compound	system	functional	remark	result
(111) surface of silicon with one H atop every top-layer Si atom	etch step (*Si)Si(OH)3 + HF(g) → *SiH + SiF(OH)3(g) (HF breaking the last Si-Si back bond; once the site has reacted with 2 H2O), 1.15 nm² cell	ωB97M-V//r²SCAN+rVV10	not checked against measurements	adsorption energy of the reactant in the initial state, negative when bound -0.50 eV; reaction energy ΔE = E(separated products) − E(separated reactants) -1.79 eV; reaction energy from the separated reactants to the adsorbed products, before desorption -2.23 eV; desorption energy (E$_{des}$) of the gas-phase product 0.43 eV
α-cristobalite SiO2(101) with 4.9 single silanols per nm²	etch step (*O)SiF3 + NH3(g) → *OH + SiF3(NH2)(g) (NH3 breaking the last Si-O back bond; once the site has reacted with 2 HF), 1.63 nm² cell	HSE06-D3(BJ)//r²SCAN+rVV10	not checked against measurements	energy of adsorption before reaction (negative = favourable) -0.86 eV; reaction energy ΔE$_{r}$ (free reactants → free products) 0.66 eV; ΔE$_{rxn}$ (separated reactants → separated products, best site found) 0.57 eV; reaction energy from separated reactants to adsorbed products -0.06 eV; desorption energy of the gas-phase product 0.72 eV
F/Ge(100)-(2×1) with F-Ge-Ge-F dimers	etch step F2(g) → F (on a further Ge and a further Ge) + F (on the site's neighbour Ge), with the surface's Ge-Ge parted (the first reaction of F2 near the Ge-Ge dimer bond of (*Ge)2(*GeF)GeF), 1.28 nm² cell	HSE06-D3(BJ)//r²SCAN+rVV10	not checked against measurements	energy of adsorption before reaction (negative = favourable) -0.05 eV; energy of reaction (infinitely separated reactants to product) -5.28 eV
clean Si$_{0.5}$Ge$_{0.5}$(001) surface with (2×1) periodicity	reaction PH3(g) → PH2* + H* (dissociative adsorption) at the two atoms of one dimer (bare Si and bare Si), 2.46 nm² cell	rev-vdW-DF2//r²SCAN+rVV10	not checked against measurements; one random arrangement of the alloy	ΔE$_{ads}$ before reaction (negative if bound) -1.18 eV; E$_{rxn}$ (product vs. separated reactants) -2.03 eV
stepped 4H-SiC(0001) surface with bilayer steps, H-terminated except at the reaction site	reaction NH3(g) → NH2* + H* (dissociative adsorption) at two neighbouring atoms of a step's edge (bare C and bare C), 2.62 nm² cell	RPBE//r²SCAN+rVV10	not checked against measurements	ΔE$_{ads}$ before reaction (negative if bound) -0.63 eV; E$_{rxn}$ (product vs. separated reactants) -2.19 eV